Calculated properties

At the r2SCAN+D3(BJ)-ATM level, a neutral Ti monovacancy (next to 3 Ti, 12 Zn and 1 Zr) in ZrTi₃Zn₈ (#156) (relative to the pure elements, supercell of 36 atoms) shows a formation energy of 2.71 eV. At the PET-MAD-S 1.6 (machine-learned potential) level, BeHg2ZnSeTe3 (Pm) shows a transverse speed of sound in a polycrystal of 1.716 km/s and an elastic Debye temperature of 186.8 K. At the DFT-PBEsol level, the (100) surface of V5Si (Cmmm) (8.1 Å film) shows a computed band gap of 0.00 eV. At the DFT (LDA) level, a neutral Sc-on-Bi antisite defect in Sc₃P₂Bi (#194) (relative to the pure elements, supercell of 36 atoms) (remark: doubtful: it includes the strain energy of another functional's geometry) shows a formation energy of 2.18 eV. According to DFT-PBEsol, a Zn atom occupying a Mg lattice site in MgLaNi₂P₂ (#164) (substituted fraction x = 1/4) has a density of states within about 0.4 eV of the Fermi level of 0.461 states/eV per atom. According to DFT (LDA), Ti₂ZnAl (#123) has a density of states within about 0.4 eV of the Fermi level of 0.954 states/eV per atom. According to DFT-HSE06, Ni₁₀InSn₅ (#71) has a density of states within about 0.4 eV of the Fermi level of 0.364 states/eV per atom. At the r2SCAN+rVV10 level, the (110) surface of Ga2V2O7 (C2/m) (9.7 Å film) shows a largest spin moment on one atom of 1.300 μB.